Simulation summary

Q: What does r²SCAN give for NaLi₂Sb (Fm3̄m, No. 225)?
A: The bulk elastic modulus is 31 GPa.

Q: What does r²SCAN give for NaLaTi₂O₆ (sodium lanthanum titanate) (Cmcm, No. 63)?
A: The bulk elastic modulus is 184 GPa.

Q: What does r2SCAN+U give for Ni₅Al₂O₈ (Immm, No. 71)?
A: The bulk elastic modulus is 200 GPa.

Task: estimate the r²SCAN result for Ba₄Sc₃TcO₁₂ (Im3̄m, No. 229).
Answer: bulk elastic modulus 138 GPa

Q: What does r²SCAN give for Cs2Cd2O3 (P21/m)?
A: The bulk elastic modulus is 41 GPa.

Q: What does r2SCAN+U+rVV10 give for K2Cu7Sn2O12 (C2/m)?
A: The bulk elastic modulus is 60 GPa.

Task: estimate the r2SCAN+rVV10 result for CdCl₂ (cadmium dichloride) (P3̄m1, No. 164).
Answer: bulk elastic modulus 23 GPa

Q: What does r²SCAN give for Zn₁₇Zr₁₇TaN₃₆ (Cm, No. 8)?
A: The bulk elastic modulus is 185 GPa.

Task: estimate the r²SCAN result for RbYU₂O₈ (R3̄m, No. 166).
Answer: bulk elastic modulus 114 GPa

Task: estimate the r²SCAN result for SrBe₂As₂ (Pnma, No. 62).
Answer: bulk elastic modulus 72 GPa

Q: What does r2SCAN+rVV10 give for CsCl-type rubidium iodide (Pm3̄m, No. 221)?
A: The bulk elastic modulus is 16 GPa.
Experiment gives it a bulk modulus of 10.1 GPa (CsCl structure, high-pressure phase, equation-of-state fit extrapolated to zero pressure, high-pressure X-ray diffraction).

Task: estimate the r²SCAN result for HfS₂ (hafnium(IV) sulfide) (P3̄m1, No. 164).
Answer: bulk elastic modulus 28 GPa
In experiments on HfS2 (P-3m1), the bulk modulus is 31.9 GPa.

Q: What does r²SCAN give for SrPa₂O₆ (Immm, No. 71)?
A: The bulk elastic modulus is 191 GPa.

Task: estimate the r2SCAN+rVV10 result for Na₂LuBiTe₄ (Imma, No. 74).
Answer: bulk elastic modulus 36 GPa

Task: estimate the r2SCAN+rVV10 result for Bi12O16(AsO4) (I23).
Answer: bulk elastic modulus 62 GPa

Q: What does r2SCAN+rVV10 give for TlSbO₃ (P3̄1c, No. 163)?
A: The bulk elastic modulus is 43 GPa.

Task: estimate the r²SCAN result for CrTi₃N₄ (Pm3̄m, No. 221).
Answer: bulk elastic modulus 284 GPa

Task: estimate the r²SCAN result for L21 Co₂TaSi.
Answer: bulk elastic modulus 237 GPa

Q: What does r²SCAN give for BePtBr₆ (P1, No. 1)?
A: The bulk elastic modulus is 7 GPa.

Q: What does r²SCAN give for Dy5Zr3Ir2Al2 (F-43m)?
A: The bulk elastic modulus is 85 GPa.

Task: estimate the r2SCAN+rVV10 result for Li7BiS2 (I4/mmm).
Answer: bulk elastic modulus 37 GPa

Q: What does GGA-PBEsol give for Au2Ti7N6 (P-3m1)?
A: The bulk elastic modulus is 243 GPa.

Task: estimate the r²SCAN result for Cs₂MgSi₄Te₈ (I4̄2m, No. 121).
Answer: bulk elastic modulus 10 GPa

Q: What does r²SCAN give for Ge9Sb2 (Pmma)?
A: The bulk elastic modulus is 50 GPa.